Formula, Symmetry, System, Functional, Remark, Net spin on the atom (in its Voronoi cell) [electrons]
baddeleyite-type HfO2, -, "Y-Sc pair (Y_Hf–Sc_Hf), charge -1, spin 1/2, about C1 symmetry, nucleus: Hf with 7 O at 2.02 to 2.21 Å, 2.17 Å from the atom with the most spin", PBEsol on HSE06 geometries, this charge is never the stable one, -0.011
4H-SiC, P63mc, "Cl on C's site next to Sc on Si's site, 4H polytype, charge -1, spin 1/2, on the hexagonal site of C and the quasi-cubic site of Si, about C1 symmetry, nucleus: Si with 3 C at 1.83 to 1.84 Å, 1 Cl at 2.38 Å and 3 Si at 2.63 to 2.64 Å, with the most spin", r2SCAN on HSE06 geometries, -, 0.308
diamond cubic Si, -, "S-In pair (S_Si–In_Si), charge 0, spin 1/2, about C3v symmetry, nucleus: Si with 4 Si at 2.35 to 2.37 Å, 3.76 Å from the atom with the most spin, mean of 6 alike", r2SCAN on HSE06 geometries, probably depends on the cell's size, 0.014